Simulation summary

## Sr3Ga2P4 (C2/c, monoclinic)
r2SCAN results
electronic permittivity by r2SCAN: 8.18

## Co2As2O7 (P21/c, monoclinic)
r2SCAN+U results
density: 4.67 g/cm³
energy above competing phases: 15 meV/atom